Within DFT-r2SCAN, Sc₂BiAs (R3̄m) is found to have a formation energy of -1.19 eV per atom.
ScRhH (Pmma) was studied in DFT-r2SCAN, where its plasma energy in r2SCAN equals 5.45 eV, its resistivity at 300 K of a square wire 8 nm wide in r2SCAN equals 19.3 μΩ cm, its phonon-limited resistivity at 77 K by Ziman's formula in r2SCAN equals 1.65 μΩ cm, its rise of the phonon-limited resistivity with temperature at 300 K in r2SCAN equals 0.415 % per K, its Drude lifetime of the electrons at 300 K in r2SCAN equals 15.0 fs and its ratio of the highest to the lowest resistivity by direction equals 1.56.